{"formula": "HfGeO4", "sg": "I-4m2", "case": "(100) surface, 7.7 Å film", "xc": "PET-MAD-S 1.6+D3(BJ) (machine-learned potential)", "surface formation energy [J/m²]": 1.15}
{"formula": "(100)-oriented TaNbN₂ surface", "sg": "Imm2", "case": "slab thickness = 5.9 Å", "xc": "GGA-PBE", "surface formation energy [J/m²]": 2.89}
{"formula": "(100)-oriented CdSb₂ surface", "sg": "Pna2₁", "case": "slab thickness = 5.7 Å", "xc": "GGA-PBE", "surface formation energy [J/m²]": 0.19}
{"formula": "(100)-oriented NaFeAs surface", "sg": "P4/nmm", "case": "slab thickness = 5.9 Å", "xc": "MACE-MPA-0 (machine-learned potential)", "surface formation energy [J/m²]": 0.66}
{"formula": "(101)-oriented MnSi₂ surface", "sg": "I4/mcm", "case": "slab thickness = 3.6 Å", "xc": "r2SCAN meta-GGA", "remark": "doubtful: it includes the strain energy of another functional's geometry", "surface formation energy [J/m²]": 1.67}
{"formula": "Ti2NbN3", "sg": "Immm", "case": "(010) surface, 6.5 Å film", "xc": "MACE-MPA-0 (machine-learned potential)", "surface formation energy [J/m²]": 1.22}
{"formula": "(001)-oriented ε-FeSi surface", "sg": "P2₁3", "case": "slab thickness = 8.8 Å", "xc": "rev-vdW-DF2", "remark": "doubtful: it includes the strain energy of another functional's geometry", "surface formation energy [J/m²]": 2.69}
{"formula": "(100)-oriented AlSb surface", "sg": "Cmcm", "case": "slab thickness = 8.2 Å", "xc": "r2SCAN meta-GGA", "surface formation energy [J/m²]": 0.47}